amorphous Si₂N₂O surface terminated with 1.7 NH₂, 3.4 OH and 3.4 NH groups per nm², reaction N-H* + BCl3 → N-BCl2* + HCl, cell footprint 1.18 nm², gas pressure set to 10 Pa / transition-state theory on r²SCAN+rVV10 (remark: not checked against measurements; its edge-sharing tetrahedra may be unusually reactive; one patch of a glass that a learned potential made; the adsorbed by-product has given its proton to another atom; the slab has a lower form; with estimated vibrations) / Arrhenius activation energy of desorption of the gaseous product (250 °C) 0.55 eV / log10 of the prefactor of desorption of the gaseous product in s⁻¹ (250 °C) 16.0 / log10 of the rate constant of desorption of the gaseous product in s⁻¹ (250 °C) 10.6
a-Al₂O₃ with an OH site density of 7.2 sites/nm², reaction [C2H3O2]* + Ru(tmm)(CO)3 → [C2H3O2]Ru(tmm)(CO)2* + CO (Ru(tmm)(CO)3 = tricarbonyl(trimethylenemethane)ruthenium) at a full inhibitor layer of acetic acid (bound by AcOH + OH* → C2H3O2* + H2O; 5.4 per nm²), less one molecule per cell,, cell footprint 1.11 nm², gas pressure set to 10 Pa / transition-state theory on r²SCAN+rVV10 (remark: not checked against measurements; one patch of a glass that a learned potential made; the reference layer relaxed to a lower form; the slab has a lower form; with estimated vibrations) / Arrhenius activation energy of desorption of the gaseous product (250 °C) 0.25 eV / log10 of the prefactor of desorption of the gaseous product in s⁻¹ (250 °C) 15.1 / log10 of the rate constant of desorption of the gaseous product in s⁻¹ (250 °C) 12.7
amorphous WO₃ surface bearing 4.1 OH groups per square nanometer, a model of the native oxide on W metal, reaction O-H* + HfCp(NMe2)3 → O-Hf(C5H5)(NMe2)2* + HNMe2 (HfCp(NMe2)3 = (cyclopentadienyl)tris(dimethylamido)hafnium), cell footprint 1.46 nm², gas pressure set to 10 Pa / transition-state theory on r²SCAN+rVV10 (remark: not checked against measurements; an upper limit; one patch of a glass that a learned potential made) / Arrhenius activation energy of desorption of the gaseous product (250 °C) 0.78 eV / log10 of the prefactor of desorption of the gaseous product in s⁻¹ (250 °C) 18.5 / log10 of the rate constant of desorption of the gaseous product in s⁻¹ (250 °C) 11.0
amorphous Si₃N₄ surface with 4.3 NH₂ nm⁻² and 4.3 NH nm⁻², reaction N-H* + MoOF4 → N-MoOF3* + HF at a full inhibitor layer of acetic acid (bound by AcOH + NH2* → C2H3O2* + NH3; 4.3 per nm²), cell footprint 1.16 nm², gas pressure set to 10 Pa / transition-state theory on HSE06-D3(BJ)//r²SCAN+rVV10 (remark: not checked against measurements; its edge-sharing tetrahedra may be unusually reactive; one patch of a glass that a learned potential made; the slab has a lower form; with estimated vibrations) / Arrhenius activation energy of desorption of the gaseous product (400 °C) 0.38 eV / log10 of the rate constant of desorption of the gaseous product in s⁻¹ (400 °C) 11.4
amorphous TiO2 with 4.1 OH per nm², reaction O-H* + HfCl4 → O-HfCl3* + HCl, 1.46 nm² cell, gas at 10 Pa / transition-state theory on optB88-vdW//r²SCAN+rVV10 (remark: not checked against measurements; one patch of a glass that a learned potential made; with estimated vibrations) / Arrhenius activation energy of desorption of the gaseous product (250 °C) 0.51 eV / log10 of the rate constant of desorption of the gaseous product in s⁻¹ (250 °C) 10.9
bare ruthenium(0001), reaction C4H10N* + H2O → BuNH2 + OH* at a full inhibitor layer of butylamine (bound by BuNH2 → C4H10N* + ½ H2; 2.5 per nm²), cell footprint 1.57 nm², gas pressure set to 10 Pa / transition-state theory on r²SCAN+rVV10 (remark: this method missed its lab check on layers' densities and losses) / Arrhenius activation energy of desorption of the gaseous product (250 °C) 1.26 eV / log10 of the prefactor of desorption of the gaseous product in s⁻¹ (250 °C) 17.8 / log10 of the rate constant of desorption of the gaseous product in s⁻¹ (250 °C) 5.6
methylated a-SiO₂ (SiOCH model) with 2.8 Si-CH₃ and 1.4 OH per nm², reaction O-H* + HfI4 → O-HfI3* + HI, cell footprint 1.45 nm², gas pressure set to 10 Pa / transition-state theory on optB88-vdW//r²SCAN+rVV10 (remark: not checked against measurements; one patch of a glass that a learned potential made; the slab may have a lower form) / Arrhenius activation energy of desorption of the gaseous product (250 °C) 0.39 eV / log10 of the rate constant of desorption of the gaseous product in s⁻¹ (250 °C) 10.1
a-HfO₂ with an OH site density of 6.7 sites/nm², reaction C5H13O3Si* + H* → C5H14O3Si at a full inhibitor layer of trimethoxy(propyl)silane (bound by Si(nPr)(OMe)3 + H* → SiC5H13O2* + CH4O; 2.5 per nm²), cell footprint 1.19 nm² / transition-state theory on rev-vdW-DF2//r²SCAN+rVV10 (remark: r2SCAN+rVV10 missed its lab check on layers' densities and losses; one patch of a glass that a learned potential made) / Arrhenius activation energy of desorption of the gaseous product (250 °C) 0.84 eV / log10 of the rate constant of desorption of the gaseous product in s⁻¹ (250 °C) 11.9
amorphous MoO3 with 4.1 OH per nm² (a model of molybdenum's native oxide), reaction O-H* + Hf(NMe2)4 → O-Hf(NMe2)3* + HNMe2 (Hf(NMe2)4 = tetrakis(dimethylamido)hafnium) at a full inhibitor layer of aniline (bound by aniline + OH* → C6H6N* + H2O; 2.7 per nm²), less one molecule per cell,, 1.46 nm² cell, gas at 10 Pa / transition-state theory on r²SCAN+rVV10 (remark: not checked against measurements; one patch of a glass that a learned potential made; with estimated vibrations) / Arrhenius activation energy of desorption of the gaseous product (250 °C) 0.74 eV / log10 of the prefactor of desorption of the gaseous product in s⁻¹ (250 °C) 18.8 / log10 of the rate constant of desorption of the gaseous product in s⁻¹ (250 °C) 11.7
amorphous Ta2O5 with 4.7 OH per nm², reaction OH* + EtOH → OEt* + H2O (EtOH = ethanol), 1.27 nm² cell, gas at 10 Pa / transition-state theory on r²SCAN+rVV10 (remark: not checked against measurements; one patch of a glass that a learned potential made; the slab has a lower form) / Arrhenius activation energy of desorption of the gaseous product (250 °C) 0.52 eV / log10 of the prefactor of desorption of the gaseous product in s⁻¹ (250 °C) 15.7 / log10 of the rate constant of desorption of the gaseous product in s⁻¹ (250 °C) 10.7
bare TiN(100) surface, reaction [C2H3O2]* + Mo(C6H6)2 → [C2H3O2]Mo(C6H6)* + C6H6 at a full inhibitor layer of acetic acid (bound by AcOH → C2H3O2* + ½ H2; 5.6 per nm²), cell footprint 1.78 nm², gas pressure set to 10 Pa / transition-state theory on r²SCAN+rVV10 (remark: not checked against measurements; with estimated vibrations) / Arrhenius activation energy of desorption of the gaseous product (250 °C) 0.52 eV / log10 of the prefactor of desorption of the gaseous product in s⁻¹ (250 °C) 15.9 / log10 of the rate constant of desorption of the gaseous product in s⁻¹ (250 °C) 10.8